the fcc Cu(111) / 12 S atoms per nm² / fcc Cu(111) junction (listed from the bottom up, close-packed rows parallel, the two leads aligned) was studied in RPBE (remark: the same calculation in r2SCAN missed its lab check; an idealized interface; the parted faces rebuild), where its work of separation W_sep at the weakest plane equals 0.22 J/m2.